Simulation summary

When CH₂CH(ads) → C₂H₂(ads) + H(ads) on clean Si-terminated ZrSi₂(021), axes c < a < b is calculated with optB88-vdW//rev-vdW-DF2 (remark: the same calculation in rev-vdW-DF2 missed its lab check), the forward barrier E_a,fwd, referenced to the adsorbed reactant is 0.95 eV.
When RhCl(PF₃)₂(a) → RhCl(PF₃)(a) + PF₃(a) on oxygen-precovered rhodium (111) at 10.2 O nm⁻² (lateral cell area: 1.57 nm²) is calculated with optB88-vdW//rev-vdW-DF2 (remark: the same calculation in rev-vdW-DF2 missed its lab check on clean surfaces' barriers; the barrier may be too high, as the path starts above the reactants' lowest state), the forward barrier E_a,fwd, referenced to the adsorbed reactant is 1.18 eV, the TS energy vs. gas-phase reactant is -1.24 eV and the ΔE_a,app (covered − clean), with gas-phase reference states is 2.03 eV.